{"formula": "FeMn3Ni12", "sg": "Cmmm", "case": "V(Ni)^× defect (site 3 of 5), 32-atom cell, from the pure elements", "xc": "HSE06", "remark": "doubtful: it includes the strain energy of another functional's geometry", "formation energy [eV]": 2.15}
{"formula": "Ir4MgSb3Sr2", "sg": "P-4m2", "case": "V(Sr)^× defect, 30-atom cell, from the pure elements", "xc": "r2SCAN", "formation energy [eV]": 3.36}
{"formula": "ordered CdSe0.8Te0.2", "sg": "I-4", "case": "Te(i)^× defect, 30-atom cell, from the pure elements", "xc": "SevenNet-0+D3(BJ) (machine-learned potential)", "formation energy [eV]": 1.46}
{"formula": "InScYZn", "sg": "F-43m", "case": "Y(Zn)^× defect, 32-atom cell, from the pure elements", "xc": "r2SCAN", "formation energy [eV]": 1.28}
{"formula": "Pt5S4Se3Te3", "sg": "P1", "case": "S(Se)^× defect (site 3 of 3), 30-atom cell, from the pure elements", "xc": "rVV10", "formation energy [eV]": -0.13}
{"formula": "N5Sc6", "sg": "C2/m", "case": "V(N)^× defect (site 3 of 3), 33-atom cell, Sc-rich", "xc": "PBEsol", "formation energy [eV]": 0.07}
{"formula": "Co2FeZr", "sg": "C2/m", "case": "V(Zr)^× defect (20-fold site), 36-atom cell, from the pure elements", "xc": "r2SCAN", "formation energy [eV]": 3.27}
{"formula": "Au3Pd4Ti", "sg": "I4/mmm", "case": "H(i)^× defect, 32-atom cell, from the pure elements", "xc": "HSE06", "remark": "doubtful: it includes the strain energy of another functional's geometry", "formation energy [eV]": 0.23}
{"formula": "CsO4Br", "sg": "I41/amd", "case": "neutral Br vacancy, 24-atom cell, from the pure elements", "xc": "PBEsol+D3(BJ)", "remark": "doubtful: the cell isn't fully relaxed", "formation energy [eV]": 0.13}
{"formula": "Co8Ni", "sg": "I4/mmm", "case": "neutral Co vacancy (next to 10 Co and 2 Ni), 27-atom cell, Co-rich", "xc": "PBEsol", "formation energy [eV]": 1.97}
{"formula": "K2NbO6Sn", "sg": "Fm-3m", "case": "V(Nb)^× defect, 40-atom cell, from the pure elements", "xc": "mBEEF", "remark": "doubtful: it includes the strain energy of another functional's geometry", "formation energy [eV]": 20.40}
{"formula": "S8Sn3Ti", "sg": "R-3m", "case": "Sn(i)^× defect, 24-atom cell, from the pure elements", "xc": "TPSS", "remark": "doubtful: it includes the strain energy of another functional's geometry", "formation energy [eV]": -0.53}
{"formula": "CN2Zr6", "sg": "P-31m", "case": "V(Zr)^× defect, 27-atom cell, from the pure elements", "xc": "r2SCAN+D3(BJ)", "formation energy [eV]": 4.15}
{"formula": "NbPt12Al3", "sg": "P4/mmm", "case": "neutral Al vacancy (site 2 of 2), 32-atom cell, from the pure elements", "xc": "r2SCAN", "formation energy [eV]": 3.36}
{"formula": "C5Hf2MoZr2", "sg": "R3m", "case": "V(Hf)^× defect (site 1 of 2), 30-atom cell, from the pure elements", "xc": "r2SCAN+SOC", "remark": "doubtful: it includes the strain energy of another functional's geometry", "formation energy [eV]": 9.53}
{"formula": "ordered In0.25Al0.75P", "sg": "P-4m2", "case": "P(i)^× defect, 64-atom cell, from the pure elements", "xc": "r2SCAN", "formation energy [eV]": 3.66}